First-principles data

(101) face of α-cristobalite (SiO2) bearing 4.9 single silanols (≡Si–OH) per square nanometre, reaction O-B(NMe2)2* + H2O → O-B(NMe2)(OH)* + HNMe2 (co-reactant's ligand exchange; following O-H* + B(NMe2)3 → O-B(NMe2)2* + HNMe2; the grafted B is bonded to one O of the surface), 1.63 nm² cell | r2SCAN+rVV10 (remark: charges from the smooth valence density) | Bader charge of the reacting B atom at the transition state: 2.29 e | Bader charge of the reacting N atom at the transition state: -1.40 e